A surface Ni atom (bonded to 5 Si, and to I of the adsorbate; 0.1 Å above the adsorbate-free surface's top heavy atom) beside reacted TiI4 (split into I2Ti (on Ni and Si), I (on Si) and I (on Ni)) on clean NiSi(010) surface (indexed in Pnma with b as the shortest axis) (coverage 0.89 per nm²) was studied in PBEsol ΔSCF on r²SCAN+rVV10 geometries (remark: its lab check passed, but had no case like this; the thin slab distorts; the surface is metastable, as it has a lower form; its calibration, in a metal, may not carry over; other products may be lower), where its core-level Ni 2p3/2 binding energy (from the Fermi level, calibrated to one measured line) equals 852.82 eV. A surface Ni atom (bonded to 9 Ni, and to Mo of the adsorbate; level with the adsorbate-free surface's top heavy atom) beside the adsorbed product of the step MoO2Cl2 → MoO2Cl* + Cl* on clean Ni(111) surface (coverage 1.20 per nm²) was studied in r²SCAN ΔSCF on r²SCAN+rVV10 geometries (remark: its lab check passed, but had no case like this; its calibration, in a metal, may not carry over; the product may have lower forms; about the mean of a spin-split line), where its core-level Ni 2p3/2 binding energy (from the Fermi level, calibrated to one measured line) equals 852.62 eV.